Computed values

| Formula | Space group | Functional | Result |
|---|---|---|---|
| SrAgGaF6 | P-31c | r2SCAN | effective mass of conduction electrons within the a–b plane 0.53 m_e; electron mass parallel to the c-axis 0.57 m_e |
| Rb2ZnSbH | P2_1/m | r²SCAN+rVV10 | electron effective mass along the b axis 0.56 m_e; electron effective mass me* at 9° to [10−1] 0.68 m_e; electron effective mass me* at 10° to [101] 0.74 m_e |
| CrNb2O6 | C2/c | r²SCAN+U | me* (3° from c*) 1.2 m_e; electron effective mass along the b axis 1.9 m_e; electron m* at 3° relative to the a axis 3.3 m_e |
| C24H23BrO3 | P1 | r²SCAN+rVV10 | electron m* at 4° relative to the a axis 4.3 m_e; me* (10° from c*) 25 m_e |
| Na2Ag2CaBr6 | C2/m | r²SCAN+rVV10 | me* (17° from c*) 0.31 m_e; electron effective mass along the b axis 0.32 m_e; electron m* at 17° relative to the a axis 0.34 m_e |
| Rb7NaZn2O6 | P-1 | r2SCAN | electron effective mass me* at 11° to [101] 0.38 m_e; electron effective mass me* at 21° to [110] 0.39 m_e; electron effective mass me* at 23° to [1−1−1] 0.44 m_e |
| C24H32CuN4O6 | P-1 | r²SCAN+rVV10 | electron effective mass me* at 8° to [1−1−1] 30 m_e; electron effective mass me* at 2° to [1−11] 33 m_e |
| SrLa2S2F4 | I4/mmm | r2SCAN | effective mass of conduction electrons within the a–b plane 0.44 m_e; electron mass parallel to the c-axis 3.4 m_e |
| KSr2Cd2Sb3 | Pnma | r²SCAN+rVV10 | electron effective mass along the b axis 0.12 m_e; electron mass parallel to the c-axis 0.49 m_e; me* along a 0.79 m_e |
| low-temperature orthorhombic La2NiO4 | - | r²SCAN+U | electron mass parallel to the c-axis 0.69 m_e; me* along a 0.87 m_e; electron effective mass along the b axis 1.8 m_e |
| Ag3ZrF7 | Cm | r2SCAN | effective electron mass at 5° to the a* axis 0.59 m_e; electron effective mass along the b axis 0.74 m_e; conduction-band effective mass at 5° from the c axis 0.83 m_e |
| lanthanum oxytelluride | P6_3/mmc | r2SCAN | effective mass of conduction electrons within the a–b plane 0.77 m_e; electron mass parallel to the c-axis 0.78 m_e |
| Sr4Sn3VO12 | Fmmm | r²SCAN+U | electron mass parallel to the c-axis 3.2 m_e; electron effective mass along the b axis 3.4 m_e; me* along a 7.9 m_e |
| C9H21Bi | Pc | r²SCAN+rVV10 | electron m* at 12° relative to the a axis 0.61 m_e; me* (12° from c*) 2.9 m_e |
| CeSCl | P2_1/c | r²SCAN+rVV10 | conduction-band effective mass at 8° from the c axis 8.5 m_e; effective electron mass at 8° to the a* axis 28 m_e |
| CsGdHgS3 | Cmcm | r²SCAN+rVV10 | electron mass parallel to the c-axis 0.33 m_e; me* along a 0.34 m_e; electron effective mass along the b axis 0.62 m_e |
| CaLa2RuO6 | P21/c | r2SCAN | electron m* at 7° relative to the a axis 7.9 m_e; electron effective mass along the b axis 9.1 m_e; me* (7° from c*) 16 m_e |
| CoZr2S4 | Cm | r2SCAN | effective electron mass at 14° to the a* axis 0.38 m_e; electron effective mass along the b axis 0.84 m_e; conduction-band effective mass at 14° from the c axis 1.1 m_e |
| K4NdDy3Te8 | R-3m | r²SCAN+rVV10 | effective mass of conduction electrons within the a–b plane 0.45 m_e; electron mass parallel to the c-axis 0.78 m_e |
| CuC6N2H4SCl | Ima2 | r²SCAN+rVV10 | electron mass parallel to the c-axis 1.9 m_e; me* along a 2.9 m_e; electron effective mass along the b axis 15 m_e |
| rubidium hexafluoroplatinate(IV) | P-3m1 | r2SCAN | effective mass of conduction electrons within the a–b plane 3.8 m_e |
| Cs4La3ErS8 | R-3m | r²SCAN+rVV10 | effective mass of conduction electrons within the a–b plane 0.60 m_e; electron mass parallel to the c-axis 0.67 m_e |
| WOF3 | P2_12_12_1 | r²SCAN+U | electron effective mass along the b axis 0.46 m_e |
| NaLiY2Cl8 | Cmmm | r²SCAN+rVV10 | electron mass parallel to the c-axis 0.56 m_e; electron effective mass along the b axis 7.0 m_e; me* along a 10 m_e |
| BaCo2S3 | Cmcm | r2SCAN | me* along a 0.97 m_e; electron mass parallel to the c-axis 0.98 m_e; electron effective mass along the b axis 2.5 m_e |
| Ba3CoRu2O9 | Cmcm | r²SCAN+U | me* along a 9.8 m_e |
| Na2Cr2AsSe6 | C2/m | r2SCAN | me* along a 1.5 m_e; electron effective mass along the b axis 1.9 m_e; electron effective mass perpendicular to the ab plane 2.2 m_e |
| C16H28N2O5 | P1 | r²SCAN+rVV10 | electron m* at 26° relative to the a axis 6.2 m_e; electron effective mass me* at 16° to [110] 21 m_e; conduction-band effective mass at 6° from the c axis 32 m_e |
| RaRuCl6 | C2/c | r²SCAN+rVV10 | conduction-band effective mass along the bc-plane normal 34 m_e; electron effective mass along the b axis 39 m_e; electron mass parallel to the c-axis 46 m_e |
| Li4CoPoO6 | C2 | r²SCAN+U | electron effective mass me* at 4° to [101] 0.62 m_e; electron effective mass along the b axis 0.95 m_e; electron effective mass me* at 5° to [10−1] 1.0 m_e |
| Sr3LuCrO6 | R-3c | r²SCAN+U | effective mass of conduction electrons within the a–b plane 2.9 m_e; electron mass parallel to the c-axis 1.6 m_e |
| BaCu3O4 | Cmmm | r2SCAN | me* along a 0.38 m_e; electron effective mass along the b axis 4.9 m_e |